Simulation summary

DFT (LDA) gives AuInTi (P6₃/mmc) an energy of formation of -0.32 eV per atom. r²SCAN+rVV10 gives NiPtRhW (I4̄m2) an energy of formation of -0.26 eV per atom.